{"compound": "NbCrS2O10", "space_group": "P4", "method": "DFT (PBE)", "largest single-site spin moment (m_max) [μ_B]": 2.336}
{"compound": "ZnCd2MgTe4", "space_group": "Cm", "system": "+1% uniaxial strain along [001], other dimensions held", "method": "DFT-LDA", "hole conductivity effective mass (directional harmonic mean) [m₀]": 0.180}
{"compound": "Hf2LaNaO6", "space_group": "P4/mmm", "method": "MACE-MPA-0+D3(BJ) (machine-learned potential)", "lowest zone-centre optic mode frequency (negative when imaginary) [cm^-1]": -66.14}
{"compound": "Pd4SiGe3", "space_group": "P21/m", "method": "DFT-LDA", "density of electronic states g(E) within roughly 0.4 eV on either side of the Fermi level [states/eV per atom]": 0.282}